Calculated properties

Formula  Case  Theory  eQV_zz/h at the ⁷⁵As nucleus [MHz]  Spin density integrated over the atom's Voronoi cell [electrons]
ZB GaAs  Fe$_{i}$, charge +1, spin 3/2, about C3v symmetry, nucleus: As with 4 Ga at 2.47 to 2.49 Å and 1 Fe at 2.88 Å, 2.88 Å from the atom with the most spin, mean of 3 alike  PBEsol on HSE06 geometries  38.9  0.000